With r²SCAN-D4//ωB97X-D3(BJ), we obtain for the gas-phase ion-pair formation e⁻ + CoOBr2 → CoOBr⁺ (rearranged) + Br⁻ + e⁻ (remark: not checked against measurements) a thermochemical threshold E_th(0 K) of 9.26 eV.
With HSE06 on r²SCAN geometries, we obtain for a Ga atom (neighbours O at 1.91, 1.92, 2.04 and 2.08 Å; nearest metal In at 2.99 Å; 2.21 Å from the defect) with the most spin in its sphere at an O vacancy (charge +1; the missing O was bonded to 1 In and 2 Ga; nearest metals Ga at 2.2 Å, In at 2.3 Å, Ga at 2.9 Å, In at 2.9 Å and Zn at 3.6 Å) in InGaZnO4 in the amorphous phase (remark: a learned potential made the glass; this form is never the stable one in HSE06) a s contribution to the local spin moment in the PAW sphere of 0.067 electrons, a n_p↑ − n_p↓ within the atomic PAW sphere of 0.067 electrons and a d contribution to the atomic spin moment inside the PAW sphere of 0.013 electrons.
With transition-state theory on r²SCAN+rVV10, we obtain for one He atom in Nb2O5 glass (at one cell's bottleneck, in a ring of 6 Nb and 6 O atoms, centred 1.99 Å from the nearest atom of the undisturbed glass, closest contact He to O 2.20 Å) (remark: not checked against measurements; a learned potential made the glass; uncertain by an order of magnitude or more; a real film may be far more permeable) a log10 permeability coefficient (mol m⁻¹ s⁻¹ Pa⁻¹) for that cell at 25 °C, dilute gas of -23.6, a log10 permeability coefficient (mol m⁻¹ s⁻¹ Pa⁻¹) for that cell at 200 °C, dilute gas of -19.8 and a log10 permeability coefficient (mol m⁻¹ s⁻¹ Pa⁻¹) for that cell at 400 °C, dilute gas of -17.9.
With HSE06 on r²SCAN+rVV10 geometries, we obtain for polar orthorhombic (Pca21) Hf0.5Zr0.5O2 with Y on 6.25% of the cation sites and F on 3.12% of the anion sites (stress-free, one quasi-random Hf15Zr15Y2O62F2 cell, uniform polarization reversal with oxygen crossing the cation planes, through Pbcm) a theoretical VBM–CBM gap (at the transition state) of 5.70 eV.
With transition-state theory on ωB97M-V//r²SCAN+rVV10, we obtain for the reaction C3H9Si* + H2O → C3H10OSi + H* at a full inhibitor layer of (dimethylamino)trimethylsilane (bound by SiMe3(NMe2) + H* → SiC3H9* + C2H7N; 2.0 per nm²) on β-Si3N4(0001) with 6.0 OH and 6.0 NH per nm² (1.50 nm² cell, gas at 10 Pa) (remark: r2SCAN+rVV10 missed its lab check on layers' densities and losses; the slab has a lower form) an activation energy for reaction out of the adsorbed state from the Arrhenius equation at 250 °C of 1.53 eV, a log k (base 10, k in s⁻¹) for the surface reaction from the adsorbed state at 250 °C of -3.0, a log10 of the rate constant of the reverse reaction in s⁻¹ at 250 °C of -1.3, an Arrhenius activation energy of the gaseous product's desorption step, 250 °C of 0.74 eV, a log10 k in s⁻¹ for the product desorption step at 250 °C of 10.2 and a log10 of the reaction probability at 250 °C of -16.0.
With r²SCAN+rVV10, we obtain for a (110) superlattice of perovskite SrTiO3 and LaAlO3 (1 and 1 cation planes in turn, stress-free, space group Pmma, pseudocubic axes a ≤ b) (remark: this method missed its lab check; omits the quantum motion that keeps real SrTiO3 non-polar) a soft-mode frequency (E ∥ a) of 108 cm^-1, a polar soft-mode frequency ω_SM along b of 108 cm^-1, a wavenumber of the soft transverse optical phonon polarised along c of 157 cm^-1, a relative contribution of the soft mode to the lattice dielectric constant along a of 0.27, a Δε_soft/ε_ion along b of 0.27 and a soft-mode fraction of the ionic dielectric tensor component ε_ion,cc of 0.58.
With transition-state theory on rev-vdW-DF2//r²SCAN+rVV10, we obtain for the reaction O-H* + HfCl4 → O-HfCl3* + HCl at a full inhibitor layer of aniline (bound by aniline + OH* → C6H6N* + H2O; 4.5 per nm²) on OH-terminated amorphous Al2O3 (7.2 OH nm⁻²) (1.11 nm² cell, gas at 10 Pa) (remark: not checked against measurements; from a constrained structure, not a true saddle; one patch of a glass that a learned potential made; other bonds change too; the slab has a lower form; with estimated vibrations) a log k (base 10, k in s⁻¹) for the surface reaction from the adsorbed state at 250 °C of -36.2.
With PBEsol ΔSCF on HSE06 geometries, we obtain for an O atom (bonded to 1 P at 1.61 Å and 1 Si at 1.62 Å with an angle of 143°; bonded to the added P; 4.2 Å into the amorphous SiO2 from the interface) at a Si dangling bond (backed by three O) with P in place of the Si (charge 0; 3.1 Å into the amorphous SiO2 from the interface) in a stack of SiO2 film on the Si(001) substrate (remark: atoms' shifts narrowly missed their lab check; one small model of the interface) an O 1s core-level shift relative to the same atom in the defect-free structure of 0.08 eV, an O 1s binding-energy shift excluding final-state screening, vs. the same atom with no defect of 0.35 eV and a final-state component of the O 1s CLS vs. the same atom in the defect-free cell of -0.27 eV.
Calculations on the polar dissociation of an isolated LaO(OH) molecule to LaO⁺ and OH⁻ by electron impact with B2GP-PLYP-D3(BJ)//ωB97X-D3(BJ) (remark: not checked against measurements) yield a thermochemical threshold E_th(0 K) of 8.23 eV.
Calculations on an O atom (bonded to 3 In and 1 Zn; 3.28 Å from the defect) at interstitial H (charge +1; as a hydroxyl; nearest metals Ga at 2.5 Å, Zn at 2.6 Å, In at 2.7 Å, In at 2.9 Å and In at 3.1 Å) in non-crystalline In–Ga–Zn oxide with [In]:[Ga]:[Zn] = 3:1:1 with r2SCAN (remark: not checked against measurements; a learned potential made the glass; without the cell's charged background, about 0.2 eV higher per unit of positive charge; with the core hole its sign may differ) yield an O 1s BE shift (initial state only) vs. mean O BE of the defect-free film of 0.04 eV and a change in the atom's initial-state O 1s binding energy on introducing the defect of 0.07 eV.
With transition-state theory on HSE06-D3(BJ)//r²SCAN+rVV10, we obtain for MoO2Cl2 adsorbed on a full inhibitor layer of butylphosphonic acid (bound by BuPO3H2 + OH* → PC4H10O3* + H2O; 0.7 per nm²) on methylated amorphous SiO2 (a model of SiOCH), with 2.8 Si-CH3 and 1.4 OH per nm² (1.45 nm² cell, gas at 10 Pa) (remark: not checked against measurements; one patch of a glass that a learned potential made; the slab may have a lower form; with estimated vibrations) a log10 of the equilibrium site occupancy (fraction of sites) by the intact molecule at 400 °C, neglecting reactions of -6.0.
Calculations on SiBr3N(CH3)2 adsorbed on Si-terminated TiSi(210) (axes b < c < a) with r²SCAN+rVV10//rev-vdW-DF2 (remark: the same calculation in rev-vdW-DF2 missed its lab check on binding energies) yield a harmonic ΔG_ads at 200 °C, 10 Pa of 0.35 eV, a harmonic ΔG_ads at 300 °C, 10 Pa of 0.63 eV and a harmonic ΔG_ads at 400 °C, 10 Pa of 0.91 eV.
With RPBE//r²SCAN+rVV10, we obtain for the etch step *Sr + *OH + HCl(g) → *Sr-Cl + H2O(g) (HCl turning OH into H2O, with its Cl going to Sr; once the site has reacted with 1 HCl) on SrO termination of the clean tetragonal SrTiO3(001) surface (1.21 nm² cell) (remark: not checked against measurements; a barrierless path may exist; a higher saddle may lie on the way; the saddle covers only a later part of the step) a barrier height measured from the adsorbed state of 0.38 eV, a saddle-point energy relative to the separated reactants of -0.12 eV and an overall energy barrier, desorption included (largest energy rise from any state to any later state) of 0.59 eV.
Calculations on the reaction Mo((CH3)3CN)2(N(CH3)2)2(NH3)* → Mo((CH3)3CN)2(N(CH3)2)(NH3)* + N(CH3)2* on Mo/N-terminated β-Mo2N(001) with harmonic transition-state theory on rev-vdW-DF2 (remark: this method missed its lab check on barriers; the program warned about an electronic state) yield a log10(k_1/s⁻¹), forward step, T = 200 °C of 5.5, a log10(k_1/s⁻¹), forward step, T = 300 °C of 6.9, a log10(k_1/s⁻¹), forward step, T = 400 °C of 7.9 and a 300 °C reverse rate constant per site at unit coverages, log10(k/s⁻¹) of 1.1.
Calculations on the reaction Ru(acac)2(CO)2* → Ru(acac)2(CO)* + CO* on Ru(0001) precovered with 7.5 H per nm² (1.59 nm² cell, acac: acetylacetonate) with harmonic transition-state theory on optB88-vdW//rev-vdW-DF2 (remark: the same calculation in rev-vdW-DF2 missed its lab check on clean surfaces' barriers; may be too fast, as any rise to the separated fragments isn't counted) yield a log10(k_1/s⁻¹), forward step, T = 200 °C of 11.1, a log10(k_1/s⁻¹), forward step, T = 300 °C of 11.4 and a log10(k_1/s⁻¹), forward step, T = 400 °C of 11.7.
With CCSD(T)//PBE0-D3(BJ), we obtain for the gas-phase reaction Cu(hfac)(thf) → Cu(hfac) + THF (hfac: hexafluoroacetylacetonato, thf: tetrahydrofuran) a bond dissociation enthalpy at 298 K of 115.8 kJ/mol.
With harmonic transition-state theory on rev-vdW-DF2, we obtain for the reaction O2* → 2 O* on Si-terminated NbSi2(10-12) (remark: this method missed its lab check on barriers; it probably has a faster way to split; no saddle, as the path falls straight to the products) a log10(k_1/s⁻¹), forward step, T = 200 °C of 13.0, a log10(k_1/s⁻¹), forward step, T = 300 °C of 13.1, a log10(k_1/s⁻¹), forward step, T = 400 °C of 13.1 and a log10 of the probability of reaction per surface impingement from the gas at 300 °C of 0.0.
Calculations on the decomposition of chemisorbed or physisorbed CH3C(CH3)N to surface-bound CH3C(CH2)N and H on Al/Ni-terminated NiAl(110) with RPBE//rev-vdW-DF2 (remark: not checked against measurements) yield a reaction energy E_rxn, non-interacting separate adsorbates of 0.52 eV.
Calculations on interstitial O in amorphous In-Ga-Zn oxide (In:Ga:Zn = 10:1:1) (at a site where it rests at charge 0 as a peroxide ion, with O bonded to In at 2.23 Å, In at 2.25 Å, and O bonded to Zn at 1.97 Å, In at 2.26 Å, In at 2.41 Å, Fermi level at the conduction band minimum, against ½O2) with HSE06 (remark: a learned potential made the glass; not checked against measurements, and a related check on crystals missed; a single hole may be bound too weakly; one site in one model) yield an E_form, charge state -1 of 0.79 eV.
With r²SCAN+rVV10, we obtain for SiMe3F adsorbed on Si(100)-(2×1), with one OH and one H on each dimer, and every OH on the same side of the row (coverage 0.85 per nm², intact) a Bader charge on the adsorbate (net, positive for electron loss) of 0.00 e and a VL shift upon adsorption of -0.36 eV.
Calculations on an isolated neutral Zn–Bi atom pair (lowest electronic state found, classical scattering by the repulsive part of the potential, by centre-of-mass energy) with scalar-relativistic ωB97M-V (remark: not checked against measurements) yield a σ_MT(E = 100 eV) of 4.83 Å², a σ_MT(E = 300 eV) of 3.14 Å², a σ_MT(E = 1000 eV) of 1.78 Å² and a σ_MT(E = 3000 eV) of 0.984 Å².
With ωB97M(2)//PBE0-D3(BJ), we obtain for the gas-phase reaction [AlEt3]2 → 2 AlEt3 a ΔH_diss(298 K) of 88.1 kJ/mol.
Calculations on the gas-phase ion-pair formation e⁻ + Ir(iPr-amd)(CO)2 → Ir(iPr-amd)(CO)⁻ + CO⁺ + e⁻ (iPr-amd: N,N'-diisopropylacetamidinato) with r²SCAN-D4//ωB97X-D3(BJ) (remark: not checked against measurements) yield a thermochemical threshold E_th(0 K) of 15.64 eV.
Calculations on non-centrosymmetric orthorhombic HfO2 (Pca2_1) with a cation-site La fraction of 12.5%, a compensating O-site vacancy fraction of 3.12% and dopant clustering on adjacent sites (stress-free, Hf28La4O62 cell, single domain, axis 1 the long one and 3 along the polarization as counted from fluorite) with PBEsol (remark: not checked against measurements; the polar phase is strongly distorted; functionals disagree widely) yield a piezoelectric strain coefficient d33,f of a laterally clamped film, along c of -2.00 pm/V.
With r²SCAN+rVV10, we obtain for GaN:Y (33.3 cat%), layered hexagonal structure with the layers fixed flat (clamped to the wurtzite phase's (0001) plane at -2% biaxial strain, one quasi-random Ga32Y16N48 cell) (remark: not checked against measurements) an a-axis lattice parameter of 3.330 angstrom and a unit-cell parameter c of 5.626 angstrom.
Calculations on a Ge dangling bond (backed by two O and one Ge) (charge +1; 0.2 Å into the amorphous GeO2 from the interface; nearest its centre are Ge at 0.0 Å, O at 1.7 Å and O at 1.8 Å) in a stack of atomistic model 2 of GeO2 on the (001) surface of germanium with PBEsol on HSE06 geometries (remark: atoms' shifts narrowly missed their lab check; one small model of the interface) yield a defect-induced initial-state Ge 2p core-level shift for one atom 0.0 Å from the defect center of 0.93 eV, a defect-induced initial-state O 1s core-level shift for one atom 1.7 Å from the defect center of 0.81 eV, a defect-induced initial-state O 1s core-level shift for one atom 1.8 Å from the defect center of 0.65 eV, a defect-induced initial-state O 1s core-level shift for one atom 1.9 Å from the defect center of 1.54 eV, a defect-induced initial-state Ge 2p core-level shift for one atom 2.4 Å from the defect center of 0.53 eV and a defect-induced initial-state Ge 2p core-level shift for one atom 2.7 Å from the defect center of 0.78 eV.
With transition-state theory on rev-vdW-DF2//r²SCAN+rVV10, we obtain for the reaction HfCl3* → HfCl2* + Cl* (further dissociation; following HfCl4 → HfCl3* + Cl*; the grafted Hf is bonded to two O of the surface) on bare monoclinic HfO2(-111) (1.31 nm² cell) (remark: not checked against measurements) a log10(k/s⁻¹) from the start of the reaction path at 100 °C of 5.0, a log10(k/s⁻¹) from the start of the reaction path at 200 °C of 6.5, a log10(k/s⁻¹) from the start of the reaction path at 300 °C of 7.5 and a log10(k/s⁻¹) from the start of the reaction path at 400 °C of 8.2.
With r²SCAN+rVV10, we obtain for AlMeCl2 adsorbed on Si0.5Ge0.5(100)-(2×1), with one H on each dimer atom (coverage 0.82 per nm², intact) (remark: one random arrangement of the alloy) a Bader charge on the adsorbate (net, positive for electron loss) of -0.01 e and a VL shift upon adsorption of 0.19 eV.
Calculations on single Ta atom on freestanding pristine monolayer 1H-MoTe2 with HSE06+rVV10 on r²SCAN+rVV10 geometries (remark: not checked against measurements; the top is a crossing of two electronic states; a trap on the path costs more to leave; assumes that the spin changes freely) yield an activation energy for penetration of the sheet from the site where it lands of 0.30 eV.
Calculations on the open step along [11-2] on the (111) surface of NiSi2 (fluorite structure, unreconstructed, terrace ending in a whole Si-Ni-Si layer, one layer high, from the vicinal (021) surface with terraces 3.8 Å wide, lowest-energy edge termination in PBEsol at midway chemical potentials, whose least coordinated atom is Si with 6 neighbours, with 1 more Si atom per period than the crystal and its terraces would have, for the Ni atom with 6 neighbours within 2.80 Å) with PBEsol yield an outward displacement from the bulk position normal to the vicinal surface of -0.08 angstrom, a mean bond-length relaxation (d − d_bulk)/d_bulk of 0.0 % and a mean energy of the filled d states (E_F set to zero) of -2.72 eV.
With rev-vdW-DF2, we obtain for the reaction Rh(acac)(cod)* → Rh(acac)* + cod* on Rh(111) precovered with 3.8 NH per nm² (1.57 nm² cell, acac: acetylacetonate, cod: 1,5-cyclooctadiene) (remark: DFT didn't follow the whole path) a breaking Rh-C bond distance at the TS of 3.34 angstrom, a ν‡ (magnitude of the imaginary frequency, fixed slab) of 61 cm^-1, a q_Bader(ads) at the TS of -0.44 e and an E_ZPE(TS) − E_ZPE(IS) of -0.10 eV.
Calculations on L12 ScIr3 with RPBE + Boltzmann transport (remark: the same calculation in r2SCAN missed its lab check; the mean free path is too short for Boltzmann transport to be reliable) yield a ρ_ph(295 K) of 23.0 μΩ·cm, a ρ_ph(373 K) of 28.8 μΩ·cm and a ρ_ph(673 K) of 48.9 μΩ·cm.